1. Ba2YIn2Bi4 [C2/m]: r²SCAN+rVV10 elastic constant C46 4.1 GPa
2. Ag4Al5 [P-1]: r2SCAN meta-GGA elastic constant C24 -1.0 GPa, elastic constant C25 -10.0 GPa, elastic constant C26 1.5 GPa, elastic constant C34 1.0 GPa, elastic constant C35 1.1 GPa, elastic constant C36 -0.2 GPa
3. ScHfPt6 [P4/mmm]: r2SCAN meta-GGA elastic constant C11 338 GPa, elastic constant C12 180 GPa, elastic constant C13 184 GPa, elastic constant C33 336 GPa, elastic constant C44 131 GPa, elastic constant C66 130 GPa
4. Sn3MoF9 [Cc]: r²SCAN+U elastic constant C44 3.0 GPa, elastic constant C55 14.0 GPa, elastic constant C66 14.2 GPa, elastic constant C15 0.8 GPa, elastic constant C25 3.2 GPa, elastic constant C35 0.4 GPa